DFT results

r2SCAN run on NaF3 (P-3c1) finished: crystallographic density Dx = 2.84 g cm⁻³, decomposition energy (negative if stable) = 48 meV atom⁻¹, E_coh = 2.38 eV/atom
r2SCAN run on YNiAlSi (Cmcm) finished: crystallographic density Dx = 4.91 g cm⁻³, decomposition energy (negative if stable) = 18 meV atom⁻¹, E_coh = 5.03 eV/atom, total DOS at the Fermi energy = 0.52 per eV per atom
r2SCAN run on Ba3CaMg5Bi6 (Cm, no. 8) finished: crystallographic density Dx = 5.71 g cm⁻³, decomposition energy (negative if stable) = 21 meV atom⁻¹, E_coh = 2.88 eV/atom
r2SCAN+D4 run on Ho3N2 (P-3m1, no. 164) finished: crystallographic density Dx = 9.83 g cm⁻³, decomposition energy (negative if stable) = 36 meV atom⁻¹, total DOS at the Fermi energy = 0.27 per eV per atom
r2SCAN run on Sr3LaO4 (I4/mmm, no. 139) finished: crystallographic density Dx = 5.67 g cm⁻³, decomposition energy (negative if stable) = 64 meV atom⁻¹, E_coh = 5.53 eV/atom, total DOS at the Fermi energy = 0.21 per eV per atom
optB86b-vdW run on Y2Te3 (Cmcm) finished: crystallographic density Dx = 5.89 g cm⁻³, decomposition energy (negative if stable) = 39 meV atom⁻¹, total DOS at the Fermi energy = 0.02 per eV per atom
r2SCAN+rVV10 run on K2HfReO6 (R-3m, no. 166) finished: crystallographic density Dx = 6.32 g cm⁻³, decomposition energy (negative if stable) = 114 meV atom⁻¹, E_coh = 5.81 eV/atom, total DOS at the Fermi energy = 0.15 per eV per atom
r2SCAN run on NbReTe (F-43m) finished: crystallographic density Dx = 11.14 g cm⁻³, decomposition energy (negative if stable) = 413 meV atom⁻¹, E_coh = 5.41 eV/atom
r2SCAN run on santarosaite (CuB2O4) finished: crystallographic density Dx = 4.01 g cm⁻³, decomposition energy (negative if stable) = -49 meV atom⁻¹, E_coh = 6.04 eV/atom [experimental value: density = 3.86 g/cm³ (powder)]
r2SCAN+U run on TiTaO4 (P-421m, no. 113) finished: crystallographic density Dx = 7.10 g cm⁻³, decomposition energy (negative if stable) = -46 meV atom⁻¹
r2SCAN+rVV10 run on Ba2RuC18H18Cl6 (P-3, no. 147) finished: crystallographic density Dx = 2.71 g cm⁻³, decomposition energy (negative if stable) = 80 meV atom⁻¹, E_coh = 4.94 eV/atom
r2SCAN run on Pd5Ag3Au4 (Pmm2, no. 25) finished: crystallographic density Dx = 13.94 g cm⁻³, decomposition energy (negative if stable) = -4 meV atom⁻¹, total DOS at the Fermi energy = 0.19 per eV per atom
r2SCAN run on CaHg2O2 (R-3m, no. 166) finished: crystallographic density Dx = 8.02 g cm⁻³, E_coh = 3.24 eV/atom
r2SCAN run on Ba4Ru2O9 (P63/mmc) finished: crystallographic density Dx = 5.90 g cm⁻³, E_coh = 5.36 eV/atom
r2SCAN+rVV10 run on MgAl2SiP4 (P-42m, no. 111) finished: crystallographic density Dx = 2.32 g cm⁻³, E_coh = 4.10 eV/atom
r2SCAN+rVV10 run on Sn5Te4I (I4/m, no. 87) finished: crystallographic density Dx = 6.24 g cm⁻³, decomposition energy (negative if stable) = 104 meV atom⁻¹, E_coh = 3.08 eV/atom, total DOS at the Fermi energy = 0.61 per eV per atom
r2SCAN run on Nb6NiIn (Pm-3, no. 200) finished: crystallographic density Dx = 8.67 g cm⁻³, decomposition energy (negative if stable) = 91 meV atom⁻¹, E_coh = 5.72 eV/atom, total DOS at the Fermi energy = 1.08 per eV per atom
r2SCAN+rVV10 run on Li2Ir (P6/mmm, no. 191) finished: crystallographic density Dx = 8.74 g cm⁻³, E_coh = 3.78 eV/atom, total DOS at the Fermi energy = 0.19 per eV per atom
r2SCAN run on Ni2Ir2Pt (I4/mmm) finished: crystallographic density Dx = 17.68 g cm⁻³, E_coh = 5.87 eV/atom, total DOS at the Fermi energy = 1.116 per eV per atom
r2SCAN+rVV10 run on GeSiB5 (C2, no. 5) finished: crystallographic density Dx = 3.43 g cm⁻³, decomposition energy (negative if stable) = 38 meV atom⁻¹, E_coh = 5.76 eV/atom
r2SCAN run on CaFe3NiP12 (R-3, no. 148) finished: crystallographic density Dx = 4.50 g cm⁻³, decomposition energy (negative if stable) = -21 meV atom⁻¹, E_coh = 4.14 eV/atom, total DOS at the Fermi energy = 0.02 per eV per atom
r2SCAN run on HfTa7Fe10Sb8 (R3m, no. 160) finished: crystallographic density Dx = 11.47 g cm⁻³, decomposition energy (negative if stable) = 125 meV atom⁻¹, E_coh = 5.04 eV/atom, total DOS at the Fermi energy = 0.39 per eV per atom
r2SCAN+rVV10 run on CoSn3F3 (Pm-3m, no. 221) finished: crystallographic density Dx = 6.58 g cm⁻³, decomposition energy (negative if stable) = 20 meV atom⁻¹, E_coh = 4.10 eV/atom
r2SCAN+rVV10 run on BaSn7S8 (R3, no. 146) finished: crystallographic density Dx = 4.70 g cm⁻³, decomposition energy (negative if stable) = 60 meV atom⁻¹, E_coh = 3.91 eV/atom
r2SCAN run on RaTl (Cmcm, no. 63) finished: crystallographic density Dx = 7.93 g cm⁻³, decomposition energy (negative if stable) = 12 meV atom⁻¹, E_coh = 2.19 eV/atom, total DOS at the Fermi energy = 0.17 per eV per atom
r2SCAN+rVV10 run on MnAlSi (P4/nmm, no. 129) finished: crystallographic density Dx = 5.13 g cm⁻³, decomposition energy (negative if stable) = -57 meV atom⁻¹, E_coh = 4.35 eV/atom
revTPSS run on MnZrSe2 (P-6m2, no. 187) finished: crystallographic density Dx = 6.50 g cm⁻³, total DOS at the Fermi energy = 0.66 per eV per atom
r2SCAN run on CsTi6Ge2Si4Te6 (Fmmm) finished: crystallographic density Dx = 4.87 g cm⁻³, decomposition energy (negative if stable) = 27 meV atom⁻¹, E_coh = 4.35 eV/atom, total DOS at the Fermi energy = 0.32 per eV per atom
r2SCAN+rVV10 run on InBi2 (P-3m1, no. 164) finished: crystallographic density Dx = 9.37 g cm⁻³, decomposition energy (negative if stable) = 69 meV atom⁻¹, E_coh = 2.52 eV/atom, total DOS at the Fermi energy = 0.50 per eV per atom
vdW-DF-cx run on MgSb2Te4 (R-3m, no. 166) finished: crystallographic density Dx = 5.94 g cm⁻³, decomposition energy (negative if stable) = 14 meV atom⁻¹
r2SCAN run on LaBe2C2 (P4/mbm, no. 127) finished: crystallographic density Dx = 4.58 g cm⁻³, E_coh = 5.43 eV/atom, total DOS at the Fermi energy = 0.467 per eV per atom
r2SCAN run on SiC3 (P42/nmc) finished: crystallographic density Dx = 1.88 g cm⁻³, decomposition energy (negative if stable) = 996 meV atom⁻¹, E_coh = 6.03 eV/atom